[Ta(C3H2O4)(C3H3O4)(OH)2(H2O)](aq), distorted octahedral, singlet, ligand bound by 3 carboxyl O, protonated at carboxyl O; ligand, in any protonation state: malonate by ωB97M-V/SMD//B3LYP-D4 with no outer waters → min. WBI, Ta–O(ligand carboxyl) 0.60, maximum Ta–O(carboxyl) Wiberg bond index (WBI) 0.67, WBI of the Ta–O(hydroxide) bond 1.06, Ta–OH2 Wiberg bond index 0.30
[Ta(C7H3NO4)(OH)3(H2O)](aq), pentagonal bipyramidal, singlet, ligand bound by 2 carboxyl O and 1 ring N; ligand, in any protonation state: dipicolinate by ωB97M-V/SMD//B3LYP-D4 with no outer waters → min. WBI, Ta–O(ligand carboxyl) 0.44, maximum Ta–O(carboxyl) Wiberg bond index (WBI) 0.54, Wiberg bond order of the Ta–N(ring) bond 0.42, WBI_min(Ta–OH) 0.87, maximum tantalum–hydroxide bond order (Wiberg) 0.91, Ta–OH2 Wiberg bond index 0.36